compound, functional, remark, result
amorphous Al₀.₆₆La₀.₃₄O₁.₅, r²SCAN+rVV10, a learned potential made the glass, density 4.562 g cm⁻³; Young modulus 112 GPa; cation coordination number (mean) 5.38; average bond distance 2.133 Å; formation energy per atom -3.43 eV/atom
amorphous La38Hf27Al20Ti15 oxide, r²SCAN+rVV10, a learned potential made the glass, density 6.265 g cm⁻³; Young modulus 98.3 GPa; cation coordination number (mean) 6.04; average bond distance 2.216 Å; formation energy per atom -3.60 eV/atom
amorphous In₀.₇₂Si₀.₂₂Ge₀.₀₆O₁.₆₄, r²SCAN+rVV10, a learned potential made the glass, density 5.732 g cm⁻³; Young modulus 95.8 GPa; cation coordination number (mean) 5.21; average bond distance 2.052 Å; formation energy per atom -2.07 eV/atom
amorphous Hf₀.₇₂Al₀.₂₂Zr₀.₀₆OxNy (N/(N+O) = 0.06), r²SCAN+rVV10, a learned potential made the glass, density 8.219 g cm⁻³; Young modulus 158 GPa; cation coordination number (mean) 5.95; average bond distance 2.062 Å; formation energy per atom -3.49 eV/atom
amorphous In₀.₃₅Sn₀.₂₉Zn₀.₂₁Ge₀.₁₅O₁.₆₁₅, r²SCAN+rVV10, a learned potential made the glass, density 6.316 g cm⁻³; Young modulus 109 GPa; cation coordination number (mean) 5.39; average bond distance 2.061 Å; formation energy per atom -1.74 eV/atom
amorphous Al₀.₇₄Mg₀.₁₈Hf₀.₀₈O₁.₄₅, r²SCAN+rVV10, a learned potential made the glass, density 3.817 g cm⁻³; Young modulus 147 GPa; cation coordination number (mean) 4.74; average bond distance 1.882 Å; formation energy per atom -3.23 eV/atom
amorphous Hf50Y33Zr17 oxynitride with 22% N, r²SCAN+rVV10, a learned potential made the glass, density 7.602 g cm⁻³; Young modulus 143 GPa; cation coordination number (mean) 6.17; average bond distance 2.199 Å; formation energy per atom -3.29 eV/atom
amorphous Ta₀.₅₈Bi₀.₁₉Ti₀.₁₆Hf₀.₀₇O₂.₁₉₅, r²SCAN+rVV10, a learned potential made the glass, density 7.623 g cm⁻³; Young modulus 89.5 GPa; cation coordination number (mean) 5.82; average bond distance 2.050 Å; formation energy per atom -2.87 eV/atom
amorphous Ta₀.₈₆La₀.₁₄O₂.₃₆, r²SCAN+rVV10, a learned potential made the glass, density 7.230 g cm⁻³; Young modulus 79.2 GPa; cation coordination number (mean) 5.79; average bond distance 2.057 Å; formation energy per atom -3.12 eV/atom
amorphous Bi₀.₄₄Te₀.₅₆O₁.₇₈, r²SCAN+rVV10, a learned potential made the glass, density 6.916 g cm⁻³; Young modulus 43.2 GPa; cation coordination number (mean) 4.76; average bond distance 2.158 Å; formation energy per atom -1.22 eV/atom
amorphous Hf₀.₆₆La₀.₂₈Al₀.₀₆OxNy (N/(N+O) = 0.41), r²SCAN+rVV10, a learned potential made the glass, density 8.391 g cm⁻³; Young modulus 128 GPa; cation coordination number (mean) 5.85; average bond distance 2.238 Å; formation energy per atom -2.84 eV/atom
amorphous Fe59B27Nb14, r2SCAN, a learned potential made the glass, density 7.455 g cm⁻³; average bond distance 2.492 Å; formation energy per atom -0.0368 eV/atom
amorphous Ge₃₅Se₄₅Te₂₀, r²SCAN+rVV10, a learned potential made the glass, density 4.654 g cm⁻³; Young modulus 19.2 GPa; mean coordination number (MCN) 2.69; average bond distance 2.470 Å; formation energy per atom -0.116 eV/atom
amorphous Si68Ca25Zn7 oxide, r²SCAN+rVV10, a learned potential made the glass, density 2.654 g cm⁻³; Young modulus 65.8 GPa; cation coordination number (mean) 4.44; average bond distance 1.893 Å; formation energy per atom -3.00 eV/atom
amorphous Nb₀.₃₆Ta₀.₃₄Zr₀.₃O₂.₃₅, r²SCAN+rVV10, a learned potential made the glass, density 5.918 g cm⁻³; Young modulus 105 GPa; cation coordination number (mean) 5.96; average bond distance 2.027 Å; formation energy per atom -3.13 eV/atom
amorphous Hf₀.₅₃Ta₀.₃₆Al₀.₁₁O₂.₁₂₅, r²SCAN+rVV10, a learned potential made the glass, density 8.188 g cm⁻³; Young modulus 114 GPa; cation coordination number (mean) 5.92; average bond distance 2.037 Å; formation energy per atom -3.38 eV/atom
amorphous Ge31Sb24Se45, r²SCAN+rVV10, a learned potential made the glass, density 5.041 g cm⁻³; Young modulus 26.3 GPa; mean coordination number (MCN) 2.91; average bond distance 2.570 Å; formation energy per atom -0.0950 eV/atom
amorphous Sc49Zr30Hf21 oxide, r²SCAN+rVV10, a learned potential made the glass, density 5.618 g cm⁻³; Young modulus 133 GPa; cation coordination number (mean) 6.14; average bond distance 2.117 Å; formation energy per atom -3.73 eV/atom
amorphous In₀.₆₄Zn₀.₃₆O₁.₃₂, r²SCAN+rVV10, a learned potential made the glass, density 6.553 g cm⁻³; Young modulus 102 GPa; cation coordination number (mean) 5.12; average bond distance 2.111 Å; formation energy per atom -1.70 eV/atom
amorphous Ga₁₉Ge₄₇Se₃₄, r²SCAN+rVV10, a learned potential made the glass, density 4.984 g cm⁻³; Young modulus 55.1 GPa; mean coordination number (MCN) 3.51; average bond distance 2.474 Å; formation energy per atom -0.171 eV/atom
amorphous Ga58Sn34Zn8 oxide, r²SCAN+rVV10, a learned potential made the glass, density 5.794 g cm⁻³; Young modulus 118 GPa; cation coordination number (mean) 5.00; average bond distance 1.965 Å; formation energy per atom -1.86 eV/atom
amorphous Hf61Si24Zr15 oxynitride with 23% N, r²SCAN+rVV10, a learned potential made the glass, density 7.446 g cm⁻³; Young modulus 133 GPa; cation coordination number (mean) 5.62; average bond distance 2.050 Å; formation energy per atom -3.02 eV/atom
amorphous B₂₂Co₃₄Ni₄₄, r2SCAN, a learned potential made the glass, density 8.293 g cm⁻³; mean coordination number (MCN) 11.9; average bond distance 2.384 Å; formation energy per atom -0.00131 eV/atom
amorphous Zn₀.₃₈Al₀.₃₂B₀.₃O₁.₃₁, r²SCAN+rVV10, a learned potential made the glass, density 3.603 g cm⁻³; Young modulus 86.0 GPa; cation coordination number (mean) 3.99; average bond distance 1.772 Å; formation energy per atom -2.45 eV/atom